MoNbSe2Te2 (space group P-6m2) by PBE+D3(BJ) -> wavenumber of the lowest-lying optical phonon at the Brillouin zone centre (negative if imaginary) 28.54 cm-1
ordered InSb0.25P0.75 (space group P-43m) by PBE+D3(BJ) -> wavenumber of the lowest-lying optical phonon at the Brillouin zone centre (negative if imaginary) 59.36 cm-1
SSeTeZn3 (space group Imm2) by DFT-PBEsol -> wavenumber of the lowest-lying optical phonon at the Brillouin zone centre (negative if imaginary) 55.29 cm-1
K2NbO6Sb (space group Pmm2) by MACE-MPA-0 (machine-learned potential) -> wavenumber of the lowest-lying optical phonon at the Brillouin zone centre (negative if imaginary) -108.1 cm-1
rutile ZnF2 (space group P42/mnm) by revPBE -> wavenumber of the lowest-lying optical phonon at the Brillouin zone centre (negative if imaginary) 45.00 cm-1
Pb3Si5 (space group Cm) by PET-MAD-S 1.6 (machine-learned potential) -> wavenumber of the lowest-lying optical phonon at the Brillouin zone centre (negative if imaginary) 36.11 cm-1
ceria (CeO2) (space group Fm-3m) by DFT-PBEsol -> wavenumber of the lowest-lying optical phonon at the Brillouin zone centre (negative if imaginary) 279.8 cm-1, ε∞ (isotropic average) 7.821, n∞ (orientational average) 2.797, ne − no 0.000; vs measured: electronic permittivity 5.31 (fluorite), refractive index 2.2 (fluorite, infrared)
ordered Cd0.5Hg0.5Se (space group P3m1) by DFT-PBEsol -> wavenumber of the lowest-lying optical phonon at the Brillouin zone centre (negative if imaginary) 24.75 cm-1